We ran HSE06 on Tl2Sn(BO3)2 [No. 166] and found that its V/N is 16 Å^3/atom.
We ran r²SCAN+rVV10 on BaBe(OH)4 [No. 88] and found that its ρ is 3.67 g/cc, its formation energy with respect to competing phases is 31 meV atom⁻¹ and its cohesive energy is 4.58 eV per atom.
When NdOs2Si2 [I4/mmm] is calculated with PBE, the bulk modulus B_0 is 151 GPa.
When CrP2O7 [No. 4] is calculated with r2SCAN, the maximum on-site magnetic moment is 1.71 Bohr magnetons, the J_s is 0.19 T and the FM stabilisation energy against the most favourable competing order is 5 meV per magnetic atom.